DFT results

the reaction Ru(acac)2(CO)2* → Ru(acac)2(CO)* + CO* on Ru(0001) precovered with 5.7 NH per nm², 1.59 nm² cell, acac: acetylacetonate by harmonic transition-state theory on RPBE//rev-vdW-DF2 (remark: may be too fast, as any rise to the separated fragments isn't counted; the reactant is unbound in this method, so this means little) -> log₁₀ of the forward rate constant k_f (s⁻¹) at 200 °C 8.8, log₁₀ of the forward rate constant k_f (s⁻¹) at 300 °C 9.4, log₁₀ of the forward rate constant k_f (s⁻¹) at 400 °C 9.8
the aqueous cleavage of the Ge-Ge bond of GeH-Ge at a corner of a ten-atom cage cut from germanium and capped with H, as on a (111) face (a cluster model of germanium) by water, 3 further explicit waters, in pure water, direct path with no adduct by r²SCAN-D4/SMD//B3LYP-D4 (remark: this method missed its lab check; no saddle was found, so a constrained structure stands in for it) -> Gibbs free energy of the first transition state (Ge-O bond formation and Ge-Ge bond cleavage) relative to the separated reactants at 25 °C 164.2 kJ mol⁻¹
a-In-Zn-O (cation ratio In:Zn = 1:1), O atom (bonded to 2 In and 2 Zn; 2.54 Å from the defect) at an O vacancy holding one H (charge -1; as H on metal; the missing O was bonded to 1 In and 2 Zn; nearest metals Zn at 1.7 Å, In at 1.9 Å, Zn at 2.0 Å, Zn at 3.1 Å and Zn at 3.4 Å) by r2SCAN (remark: not checked against measurements; a learned potential made the glass; it may ionize in a larger cell; metals trap two of the electrons, and in HSE06 such forms are almost never as stable as charge +1; without the cell's charged background, about 0.2 eV higher per unit of positive charge; with the core hole its sign may differ) -> O 1s XPS binding energy shift (initial-state approximation) referenced to the mean of all O sites in the defect-free film 0.26 eV, initial-state O 1s core-level shift (CLS) from the same atom's binding energy in the pristine structure -0.13 eV
amorphous SiO2 with one OH group to six Si (modelled as Si36O75H6), reaction Si-O + CH3OH → Si-OCH3 + H-O of one molecule with one Si-O bond, lowest found in a search over such bonds by PBE0-D3(BJ) on r²SCAN+rVV10 geometries (remark: barely checked against measurements; the glass is a bond-switching model; probably about 0.2 eV too low, to judge by coupled cluster on molecules) -> transition state energy E_TS (referenced to the free gas and pristine glass) 0.17 eV
Zn2SnO4 (P4122), with 25% of Sn replaced by W (3.1 × 10^21 cm^-3), periodically repeated neutral dopants, lattice constants fixed at the undoped r2SCAN values, no SOC by r2SCAN (remark: the same calculation in HSE06 missed its lab check; dopant states pin the Fermi level, so the carrier count is an estimate) -> height of the Fermi level above the valence band top 2.703 eV, absorption-edge blueshift 0.686 eV
free-standing (100) slab of polar orthorhombic (Pca21) HfO2 with 6 cation layers, Nd-doped in the second cation plane, 2 Hf replaced and 1 O removed per 1×2 cell of 51 Å², no adsorbates, polar axis c by one-shot HSE06 on r²SCAN+rVV10 orbitals and geometries (remark: not checked against measurements; the doped film is only metastable; the k-mesh can miss a band edge; 4f levels left out) -> vacuum level on the side nearer the dopants minus the valence band edge energy 7.49 eV, ionization energy at the surface far from the dopants 8.45 eV, electron affinity χ on the dopant side 3.00 eV, E_EA at the face opposite the dopant side 3.96 eV, theoretical band gap E_g (counting any surface states) 4.49 eV
wurtzite AlN, complex of an O-for-N substitution and a Zn-for-Al substitution, q = +1, S = 1/2, approximate Cs symmetry by DD-PBE0 on HSE06 geometries -> total spin population on the Al atoms 0.00 electrons, total spin population on the N atoms 0.95 electrons, total spin population on the O atoms 0.00 electrons, total spin population on the Zn atoms 0.05 electrons
SiO2(101) (α-cristobalite, 4.9 single silanols/nm²), band of the O-H stretch of weakly hydrogen-bonded OH bonded to Si (4 modes per cell) at the reacting site before the step O-MoOCl3* + H2O → O-MoOCl2(OH)* + HCl (earlier: MoOCl4 binds at O-H and loses Cl as HCl), A_cell = 1.6 nm² by rev-vdW-DF2 (remark: such values missed their lab check in r2SCAN+rVV10) -> mean harmonic wavenumber weighted by IR intensity 3615 cm^-1
vacancy-compensated antipolar Pbca-ZrO2 (12.5 cation% Y, 6.25 cation% Ge, 3.12% of O sites vacant), σ = 0, single SQS configuration, Zr26Y4Ge2O62 by LDA (remark: not checked against measurements; the polar phase is strongly distorted) -> energy relative to the polar orthorhombic Pca2_1 phase 2.5 meV per formula unit
clean Co(0001) surface, surface Co atom (bonded to 9 Co, and to Ti of the adsorbate; 0.1 Å below the adsorbate-free surface's top heavy atom) beside the adsorbed product of the step TiCl4 → TiCl3* + Cl*, surface concentration Γ = 1.19 nm⁻² by PBEsol ΔSCF on r²SCAN+rVV10 geometries (remark: its lab check passed, but had no case like this; its calibration, in a metal, may not carry over; the product may have lower forms; about the mean of a spin-split line) -> Co 2p3/2 core-level binding energy relative to E_F (calibrated against one experimental peak) 778.54 eV
the reaction Si2H6* → SiH3SiH2* + H* on Mo(321) precovered with 6.3 I per nm², 1.11 nm² cell by harmonic transition-state theory on r²SCAN+rVV10//rev-vdW-DF2 (remark: the same calculation in rev-vdW-DF2 missed its lab check on clean surfaces' barriers; the layer rearranges into a higher form than its reference, and a lower one may exist; an adsorbate has partly split; an adsorbed state may be short-lived; it may split as it lands; the saddle is mainly another motion than the bond's breaking) -> log₁₀ of the forward rate constant k_f (s⁻¹) at 200 °C 11.9, log₁₀ of the forward rate constant k_f (s⁻¹) at 300 °C 12.1, log₁₀ of the forward rate constant k_f (s⁻¹) at 400 °C 12.3
amorphous Ga-Zn oxide (Ga:Zn = 5:1), O atom (bonded to 2 Ga and 1 Zn; 3.24 Å from the defect) at an O vacancy with one H 2.8 Å away (charge -1; as H on metal; the missing O was bonded to 3 Ga; the metals nearest to the vacant site are Ga at 1.5 Å, Ga at 1.6 Å, Ga at 2.3 Å, Ga at 2.9 Å and Ga at 3.1 Å) by r2SCAN (remark: such values missed their lab check; a learned potential made the glass; metals trap two of the electrons) -> ¹⁷O C_Q 4.59 MHz, asymmetry parameter η of the electric field gradient tensor 0.63
α-Al2O3(0001) bearing 15.3 bridging OH per nm² (hydroxylated), reaction O-H* + TiF4 → O-TiF3* + HF (first ligand exchange), lateral cell size 1.37 nm² by RPBE//r²SCAN+rVV10 (remark: not checked against measurements) -> pre-reaction adsorption energy (negative = energetically favorable) 0.31 eV, reaction energy from separated reactants to separated products 0.07 eV, pre-desorption reaction energy E_rxn (vs. separated reactants) -0.37 eV, volatile by-product desorption energy 0.43 eV
free-standing (001) slab of antipolar orthorhombic (Pbca) ZrO2 with 6 cation layers, 10.1 × 5.3 × 5.1 Å cell setting, bare surfaces, 2 Zr replaced by Y in the 2nd cation layer and 1 O removed from the slab per 53 Å² cell by one-shot HSE06 on r²SCAN+rVV10 orbitals and geometries (remark: not checked against measurements) -> dopant formation energy with bixbyite Y2O3 as source and monoclinic ZrO2 as sink -0.277 eV per Y
boundary diffusion of Si along the Σ13 (431)[-111] symmetric tilt GB in body-centered cubic W by PBEsol (remark: the same calculation in r2SCAN missed its lab check) -> migration energy of the Si–vacancy pair on W sites along [-111] 1.74 eV, migration energy of the Si–vacancy pair on W sites along [2-57] 2.10 eV, silicon interstitial or interstitialcy migration barrier in the [-111] direction 0.87 eV, silicon interstitial or interstitialcy migration barrier in the [2-57] direction 3.41 eV
elementary step O2* → 2O* on Ir(211) in the presence of 1.8 CH2CHCH2* per nm², lateral cell area: 1.09 nm² by harmonic transition-state theory on r²SCAN+rVV10//rev-vdW-DF2 (remark: the same calculation in rev-vdW-DF2 missed its lab check on clean surfaces' barriers; any barrier to entering the layer is left out; no saddle was found on the path) -> log10 of the reactive sticking coefficient at 300 °C, neglecting site blocking by the layer 0.0
rutile (TiO2), Mo-for-Ti substitution, charge +1, spin 1/2, about Cs symmetry, nucleus: Mo with 6 O at 1.79 to 2.09 Å, part of the defect and with the most spin by r²SCAN on HSE06 geometries (remark: its structure isn't quite that of the measured centre) -> Voronoi spin population of the atom 0.734 electrons
hexagonal BN, C-for-B substitution, total magnetization (μB): 0 for q = +1, 1 for q = 0 by r2SCAN (remark: such values missed their lab check) -> emission bandwidth at 0 K for electron capture by a center of charge +1 0.47 eV, full width at half maximum of the emission band at 0 K for hole capture at charge 0 0.64 eV
germanium (100) surface (2×1) whose dimers each carry one hydrogen atom and one OH group, with all the groups on the same side of the row, C atom (in C6H18N3Sn; bonded to 3 H and N; one of 6 alike) of the adsorbed product of the step O-H* + Sn(NMe2)4 → O-Sn(NMe2)3* + HNMe2, surface concentration Γ = 0.78 nm⁻² by HSE06 ΔSCF on r²SCAN+rVV10 geometries (remark: its lab check passed, but had no case like this; the product may have lower forms) -> BE(C 1s) relative to E_vac of the surface prior to adsorption (single-line experimental calibration) 290.33 eV
0°-aligned MgBr2-on-SnSe2 heterobilayer in the AbC AbC registry, sites labeled bottom to top, uppercase for anions and lowercase for cations, strained to the same lattice parameter by HSE06 on r²SCAN+rVV10 geometries (remark: not checked against measurements) -> theoretical band gap E_g 1.49 eV
SiH3Cl* → SiH2Cl* + H* on Br-precovered, Si-terminated Mo3Si(110) (7.4 Br/nm²), lateral cell area: 1.35 nm² by RPBE//rev-vdW-DF2 (remark: the layer rearranges into a higher form than its reference, and a lower one may exist) -> reverse reaction barrier with respect to separately adsorbed products 0.55 eV, E_TS − E(gas-phase reactant) 1.96 eV
Si on W's site beside a vacancy of Se in free-standing monolayer 2H-WSe2 by r²SCAN+rVV10 (remark: not checked against measurements) -> binding energy E_b for neutral pair from neutral constituents (energy cost of separating the pair) 1.45 eV
H2SO5-induced oxidation in water of the Si–Ge linkage in a SiH2(OH)–GeH3 cluster representing SiGe, microsolvated by 3 additional waters, 1 M etchant with its components preassociated, oxidation via a stepwise route by LC-ωPBE-D3(BJ)/SMD//B3LYP-D4 (remark: this method missed its lab check) -> Gibbs free energy of association of the separated reactants into the reactant complex at 25 °C 15.6 kJ mol⁻¹, free energy of the adduct intermediate relative to the isolated reactants at 25 °C 38.8 kJ mol⁻¹, Gibbs energy of the second transition state relative to the separated reactants (Si-O forms, Ge-O forms, Si-Ge breaks, O-O breaks and H transfer, 25 °C) 109.2 kJ/mol, relative Gibbs energy of the post-reaction complex (25 °C, separated reactants as zero) -456.3 kJ mol⁻¹
aqueous SiF3-OSiH3 + HF2⁻ reaction (Si–O cleavage, SiO2 cluster model), 2 added explicit waters, c(etchant) = 1 mol/L, along the associative path by PBE0-D3(BJ)/SMD//B3LYP-D4 (remark: this method missed its lab check; rough, as its top isn't a saddle) -> Gibbs free energy of activation ΔG‡ at 25 °C for the greatest climb from the reactants or any previously reached minimum 30.4 kJ mol⁻¹, per-bond log10 TST rate (rate in s⁻¹) for 1 M etchant at T = 25 °C 7.5